Calculated properties

| Formula | Symmetry | System | Functional | Remark | Effective mass of electrons [m0] |
|---|---|---|---|---|---|
| Ag3F7Ru | Cm | - | DFT-HSE06 | - | 2.84 |
| CsPo | Pbam | - | DFT-r2SCAN | - | 0.75 |
| CsLiTeBr4Cl2 | C2 | at 8 GPa | DFT-r2SCAN | doubtful | 1.79 |
| Ca2GeSiSr2 | P-4m2 | - | DFT-HSE06 | doubtful | 0.45 |
| MgO2Sn | Pmmn | - | DFT-r2SCAN | - | 0.51 |
| Ag2AlF6Na | Fm-3m | - | DFT-HSE06 | - | 0.51 |
| Sr2TeSeV4O16 | C2/m | +0.5% uniaxial strain along [100] | DFT-r2SCAN | - | 1.12 |
| S3Sb4Se2Te | P3m1 | - | MVS | - | 0.25 |
| C4H6O2 | Fdd2 | - | DFT-r2SCAN | - | 1.59 |
| GeS2 (germanium disulfide) | P4_12_12 | - | DFT-PBEsol | - | 0.62 |
| C2H8ClNOGe | P-1 | at 3 GPa | rVV10 | - | 1.19 |
| double perovskite tricalcium tungstate | - | +1.2% uniaxial strain along [100] | DFT-r2SCAN | - | 1.16 |